[LDA] Au4O3S3 [C2], (001) plane strained biaxially by +3%: energy relative to the unstrained cell = 10.16 meV/atom, mean in-plane stress, positive in tension = 3.445 GPa
[PBE+rVV10L] trigonal Te [P3221], +3.6% uniaxial strain along [0001]: energy relative to the unstrained cell = 6.697 meV/atom, uniaxial stress, positive in tension = 1.871 GPa
[PBEsol] HfZrSe4, nanosheet, isotropic in-plane strain of +1.6%: energy relative to the unstrained cell = 5.112 meV/atom, mean in-plane stress, positive in tension = 1.253 N/m
[r²SCAN] YSc4N5 [Immm], strained +4.5% in shear between [100] and [010]: energy relative to the unstrained cell = 12.47 meV/atom, shear stress = 7.311 GPa